Computed values

formula, system, theory, remark, thermochemical threshold at 0 K [eV]
the gas-phase ion-pair formation e⁻ + CF2BrI → CF2Br⁺ + I⁻ + e⁻, -, CCSD(T)//ωB97X-D3(BJ), not checked against measurements, 7.46
gas-phase ion-pair formation e⁻ + Me2CO → CH3CO⁺ + CH3⁻ + e⁻, parent molecule: acetone, CCSD(T)//ωB97X-D3(BJ), not checked against measurements, 10.44
gas-phase dissociative electron attachment e⁻ + Ge(OH)(acac) → Ge(acac) + OH⁻, acac: acetylacetonato, ωB97M-V//ωB97X-D3(BJ), not checked against measurements, 2.74
gas-phase dissociative ionization e⁻ + MoMeF2 → MoMeF + F⁺ + 2 e⁻, -, ωB97M-V//ωB97X-D3(BJ), not checked against measurements, 22.89